First-principles data

[r2SCAN] amorphous InGaZnO₄ quenched at 270 K/ps, 11 O atoms (those within 4 Å of the defect) at an O vacancy holding one H (charge -1; as H on metal; the missing O was bonded to 2 In and 2 Ga; nearest metals Ga at 2.1 Å, In at 2.4 Å, Ga at 2.4 Å, In at 2.8 Å and In at 3.2 Å) (remark: not checked against measurements; a learned potential made the glass; it may ionize in a larger cell; metals trap two of the electrons, and in HSE06 such forms are almost never as stable as charge +1; includes a lasting rearrangement of the glass; without the cell's charged background, about 0.2 eV higher per unit of positive charge): average O 1s XPS binding-energy shift (initial-state approximation, referenced to the same atoms without the defect) = -0.25 eV